Calculated properties

When Ta5Sb4 (I4/m) is calculated with r²SCAN+rVV10, the shear modulus is 64 GPa and the Young's modulus (Y) is 162 GPa.
When the (111) VCr surface (Pm-3m) (spin-restricted) is calculated with PBEsol, the electron work function is 4.1 eV.
We ran r²SCAN+rVV10 on a neutral Te vacancy defect in MgHg2Te3 (Cc) (Te-rich limit) and found that its ΔEf is 1.7 eV.
When ordered Cd0.25Zn0.75O (P3m1) is calculated with r²SCAN, the m*_DOS,e is 0.15 m_e, the hole density-of-states effective mass is 4.17 m_e, the minimum energy separation to the next conduction band for states near the CBM is 2.35 eV, the smallest principal value of the conduction-band effective mass tensor is 0.16 m_e, the largest principal value of the conduction-band effective mass tensor is 0.17 m_e and the energy separation between the CBM and the opposite-spin conduction band edge is 0.00 eV.
We ran r²SCAN on beta-Dy2B4O9 and found that its shear modulus is 93 GPa and its Young's modulus (Y) is 235 GPa.
When the (102) anti-ThCr2Si2-type Ce2BiO2 surface is calculated with r²SCAN+rVV10, the electron work function is 3.3 eV.
When Sc3Ge7 (Cmmm) is calculated with r²SCAN, the net magnetic moment μ is 0.0 Bohr magnetons per atom.
We ran RPBE on the (010) CuIn2AsTe2 surface (Cc) (remark: relaxed again to a volume 9% larger than its try's) and found that its hydrogen adsorption energy calculated with the RPBE functional is 0.18 eV.
We ran r²SCAN on AgCdGaTe3 (C2221) and found that its shear modulus is 16 GPa and its Young's modulus (Y) is 43 GPa.
When CaInBr3 (Cmcm) is calculated with r²SCAN+rVV10, the crystallographic density Dx is 4.13 g/cm3, the energy relative to competing phases is -3 meV per atom and the energy of cohesion is 3.54 eV atom⁻¹.
When RuSi2 (Cmce) is calculated with r²SCAN+rVV10, the elongation of the crystal's equilibrium form is 1.05, the flatness of the equilibrium crystal shape is 1.04, the area fraction of the dominant facet family in the Wulff shape is 38 %, the Wulff-averaged surface energy is 2.007 J/m², the energy of formation for a particle 5 nanometres in size is -0.344 eV atom⁻¹ and the Wadell sphericity of the Wulff polyhedron is 0.91.
When CdAs2O6 (P-31m) is calculated with G0W0 with the Bethe-Salpeter equation (from r²SCAN), the lowest direct exciton energy (G0W0+BSE) is 5.08 eV and the calculated exciton binding energy Eb accounted for in the optical band gap is 0.30 eV.